{"compound": "Na2TiO3", "space_group": "R-3, no. 148", "method": "r²SCAN", "volume [Å^3/atom]": 11.1}